RPBE//rev-vdW-DF2 predicts that the H-transfer step from adsorbed CH3NH2 to the Ni(111) surface, CH3NH2* → CH2NH2* + H* (remark: not checked against measurements) has a reaction energy with each species adsorbed separately of 0.38 eV.
rev-vdW-DF2 predicts that the reaction CH3CHCHCH(a) → CH3CCHCH(a) + H(a) on PtSi(011), Si termination, b < a < c axis convention (remark: not checked against measurements) has a reaction energy with each species adsorbed separately of 0.12 eV.